Simulation summary

- InAl2NP2 (space group Imm2), (100) surface, 9.4 Å film: HSE06 calculated E_g (direct) 2.169 eV
- Mn₈Co (space group I4/mmm, #139), (101) slab, 12.5-Å-thick slab: MEAM (force field) surface energy 1.6 J m⁻²
- molybdenum diphosphide (space group Cmc2₁, #36), Ta_{Mo} defect, 1 in every 12 substituted: r²SCAN lattice parameter a 3.181 Å, b-axis lattice constant 11.21 Å, lattice parameter c 5.003 Å, mean dopant-site bond length (CN = 7) 2.529 Å, lattice volume change on a per-atom basis 0.736 %
- zinc germanate (space group I4₁/amd, #141), Si_{Ge} defect, 1 in every 4 substituted: PET-OMat-S (machine-learned potential) substitutional energy -2.9 eV
- ScCuZnAl (space group F-43m, #216): HSE06 near-Fermi-level density of states (DOS, window half-width ≈ 0.4 eV) 0.247 states/eV per atom
- Sc₂FePt (space group P4/mmm, #123), (110) slab, 9.0-Å-thick slab: PBEsol+SOC near-Fermi-level density of states (DOS, window half-width ≈ 0.2 eV) 0.998 states/eV per atom, largest on-site spin moment 2.239 Bohr magnetons, largest magnitude of the atomic orbital moment μ_L 0.110 Bohr magnetons
- Ni₅Ge₂ (space group Cccm, #66): mBEEF near-Fermi-level density of states (DOS, window half-width ≈ 0.4 eV) 0.681 states/eV per atom
- Ba6PtNi (space group P-31c), (10-10) surface, 13.2 Å film: BEEF-vdW near-Fermi-level density of states (DOS, window half-width ≈ 0.2 eV) 0.889 states/eV per atom
- NbTi₃O₈ (space group Cm, #8), neutral V_{Ti} defect (site 1 of 3), supercell size: 36 atoms: optB88-vdW near-Fermi-level density of states (DOS, window half-width ≈ 0.4 eV) 0.426 states/eV per atom
- RbKNaSb (space group P-3m1, #164), Bi_{Sb} defect, 1 in every 8 substituted: HSE06 substitutional energy 0.2 eV
- LiCa₃SbO₆ (space group R-3c, #167), Na_{Ca} defect, 1 in every 12 substituted: GGA-PBEsol net spin magnetization integrated over the cell 0.980 Bohr magnetons, largest on-site spin moment 0.063 Bohr magnetons
- LaCoNiAs₂ (space group I-4m2, #119), (100) slab, 6.1-Å-thick slab: HSE06 (remark: doubtful) vacuum work function 3.7 eV
- Pt7Au2 (space group P-31m), (0001) surface, 6.9 Å film: TM near-Fermi-level density of states (DOS, window half-width ≈ 0.2 eV) 1.746 states/eV per atom
- TiRh2, (010) film, about 12 Å thick: HSE03 near-Fermi-level density of states (DOS, window half-width ≈ 0.2 eV) 0.650 states/eV per atom
- diyttrium carbide, thin (10-11)-oriented layer, ~9 Å thick, outermost Y replaced by Sc: GGA-PBEsol vacuum work function 2.8 eV
- W₃MoSSe₇ (space group Pm, #6), Bi_{Se} defect (site 6 of 7), 1 in every 14 substituted: LDA (remark: doubtful) net spin magnetization integrated over the cell 0.007 Bohr magnetons, largest on-site spin moment 0.001 Bohr magnetons
- CaRhSb₂ (space group P4/nmm, #129), (101) slab, 7.9-Å-thick slab: WC vacuum work function 4.2 eV
- W₆Mo (space group Fmmm, #69): HSE06 calculated E_g 0.0 eV
- Na10CuAgAs4 (space group P2/m): r²SCAN (remark: doubtful) average electron effective mass 0.17 m_e
- Mg₂Hg₂TeSe₃ (space group Pm, #6): PET-OMAD-S (machine-learned potential) formation energy -0.6 eV/atom
- Ti₂Ta₄Nb (space group P-1, #2), neutral Ta_{Ti} defect, 35-atom supercell, referenced to the pure elements: PET-MAD-S 1.6 (machine-learned potential) defect formation energy -0.1 eV
- Ca2MgAu3Al4 (space group C222), Ga substituting for Al (site 1 of 3), 1 in 12: r²SCAN lattice parameter a 6.068 Å, b-axis lattice constant 6.072 Å, lattice parameter c 11.15 Å, mean dopant-site bond length (CN = 4) 2.610 Å, lattice volume change on a per-atom basis 0.010 %
- gallium tantalate (space group C2/m, #12), (100) slab, 6.0-Å-thick slab: mTASK E_vac − E_VBM 4.3 eV
- Ag₂GeS₂Te (space group Imm2, #44), (100) slab, 6.2-Å-thick slab: HISS calculated E_g (direct) 1.901 eV
- Co3Pt2Al, (110) film, about 8 Å thick ({110} on the underlying tetragonal axes): r²SCAN near-Fermi-level density of states (DOS, window half-width ≈ 0.2 eV) 0.644 states/eV per atom, spin polarization P close to the Fermi level -45.91 %, largest on-site spin moment 2.234 Bohr magnetons
- SrCa₅Mg₄ (space group P4/mmm, #123), Na_{Ca} defect (site 2 of 3), 1 in every 20 substituted: HISS near-Fermi-level density of states (DOS, window half-width ≈ 0.4 eV) 0.736 states/eV per atom
- cryolite-type sodium hexafluorovanadate(III): r²SCAN largest on-site spin moment 1.642 Bohr magnetons
- TaSn₃S₄Se₄ (space group P2/m, #10), Te_{S} defect (next to 2 Sn and 1 Ta), 1 in every 8 substituted: HSE06+D3(BJ) near-Fermi-level density of states (DOS, window half-width ≈ 0.4 eV) 0.160 states/eV per atom
- AgBS₂ (space group R3c, #161): r²SCAN calculated largest E_g near the Fermi energy 2.324 eV, calculated HOMO-LUMO gap 2.324 eV
- Mn₂CoSi (space group Pmmm, #47), Ni_{Si} defect, 1 in every 8 substituted: r²SCAN (remark: doubtful) lattice parameter a 2.999 Å, b-axis lattice constant 3.918 Å, lattice parameter c 3.973 Å, mean dopant-site bond length (CN = 8) 2.496 Å, lattice volume change on a per-atom basis 3.997 %
- TaCoGe (space group Pnma, #62): GGA-PBEsol formation energy -0.5 eV/atom
- WMoS₃Se (space group Cm, #8), atomically thin sheet, 2 layers thick: HSE06+D3(BJ) (remark: doubtful) EA 4.7 eV